{"formula": "C10H13BrO4S", "sg": "P-1", "xc": "r2SCAN+rVV10 shifted to the HSE06 gap", "photon energy at which the direct absorption coefficient reaches 1 μm⁻¹ [eV]": 4.79, "calculated absorption onset relative to the band gap [eV]": 0.09, "photon energy at which the direct absorption coefficient reaches 10 μm⁻¹ [eV]": 4.83, "absorption coefficient at 589 nm from direct transitions [per μm]": 0.00, "limiting efficiency of a 0.5-micrometre-thick solar cell based on the direct absorption spectrum [%]": 0.0}
{"formula": "CsNa₂(CO₃)₂", "sg": "C2/m", "xc": "r²SCAN", "formation energy from the elements [eV atom⁻¹]": -1.69}
{"formula": "Na₂GeOS₂", "sg": "Cmc2₁", "xc": "r²SCAN", "Ge 4s PDOS per atom integrated over occupied states": 0.9, "Ge 4s-band center vs. VBM (occupied states) [eV]": -9.10, "Ge 4p PDOS per atom integrated over occupied states": 1.6, "Ge 4p-band center vs. VBM (occupied states) [eV]": -5.37, "O 2p PDOS per atom integrated over occupied states": 5.0, "O 2p-band center vs. VBM (occupied states) [eV]": -3.76}
{"formula": "WMo₂Al", "sg": "Ama2", "xc": "r²SCAN", "C44 [GPa]": 177, "C55 [GPa]": 119, "C66 [GPa]": 119}
{"formula": "C₄H₁₀Cl₄NbS₂", "sg": "P2₁", "xc": "r2SCAN+rVV10", "shortest C–H bond length [angstrom]": 1.09, "shortest C–S bond length [angstrom]": 1.80, "shortest Nb–Cl bond length [angstrom]": 2.34}
{"formula": "MgFe3B4", "sg": "Cmcm", "xc": "r²SCAN", "average Mg Bader charge [e]": 1.65, "average Fe Bader charge [e]": 0.10, "average B Bader charge [e]": -0.49}
{"formula": "Sc₆CoRu₅", "sg": "Immm", "xc": "r²SCAN", "shortest Sc–Ru bond length [angstrom]": 2.74, "shortest Sc–Co bond length [angstrom]": 2.77}
{"formula": "Ca₄Mn₂Al₂O₁₁", "sg": "Fmmm", "xc": "r2SCAN+U", "Bader volume averaged over Ca sites [Å3]": 11.1, "Bader volume averaged over Mn sites [Å3]": 6.7, "Bader volume averaged over Al sites [Å3]": 3.4, "Bader volume averaged over O sites [Å3]": 12.9}
{"formula": "CaLa₂YBi₄", "sg": "P2/m", "xc": "r2SCAN+rVV10", "average interband ε₂ between 800 and 2500 nm": 16}
{"formula": "SrAg₃Ga₉", "sg": "C2/m", "xc": "r²SCAN", "ωp [eV]": 5.62, "Fermi-surface rms average of vF [×10⁵ m/s]": 8.52, "ρ0 × λ [×10⁻¹⁶ Ω m²]": 14.0, "plasma frequency along the direction where it is lowest [eV]": 4.56, "largest intraband plasma frequency [eV]": 6.32, "electrical resistivity times electron mean free path (ρ·λ) for transport along the best axis [×10⁻¹⁶ Ω m²]": 11.8}
{"formula": "Ti₅Ge₂Bi", "sg": "I4/mcm", "xc": "r²SCAN", "remark": "metallic, and in good metals electrons carry most of the heat", "B/G": 1.75, "longitudinal wave speed cL [km/s]": 5.59, "shear wave velocity [km/s]": 3.19, "average speed of sound [km/s]": 3.54, "Debye temperature TD [K]": 407, "lower limit of lattice thermal conductivity [W m-1 K-1]": 0.99}
{"formula": "YMg₂Ir", "sg": "Cmcm", "xc": "r²SCAN", "interband contribution to ε2 at 3 eV": 13, "interband contribution to ε2 at 5 eV": 5.5}
{"formula": "Tm₅Ru₂O₁₂", "sg": "C2/m", "xc": "HSE06", "remark": "4f levels left out", "calculated direct gap Eg^dir [eV]": 2.35}
{"formula": "LiY₄Se₅", "sg": "I4/m", "xc": "r²SCAN", "interband contribution to ε2 at 3 eV": 0.85, "interband contribution to ε2 at 5 eV": 7.2}
{"formula": "Sr2Ni4ZnAs3", "sg": "P-4m2", "xc": "r²SCAN", "Bader volume averaged over Sr sites [Å3]": 16.9, "Bader volume averaged over Ni sites [Å3]": 14.4, "Bader volume averaged over Zn sites [Å3]": 14.8, "Bader volume averaged over As sites [Å3]": 21.1}
{"formula": "RhSb", "sg": "P6₃/mmc", "xc": "r²SCAN", "main component Vzz of the EFG tensor at Rh [×10²¹ V/m²]": -3.64, "EFG asymmetry parameter η at the Rh site": 0.00, "main component Vzz of the EFG tensor at Sb [×10²¹ V/m²]": 9.68, "EFG asymmetry parameter η at the Sb site": 0.00, "magnitude of CQ(Sb) [MHz]": 127, "highest nuclear quadrupole resonance frequency of antimony [MHz]": 38.1}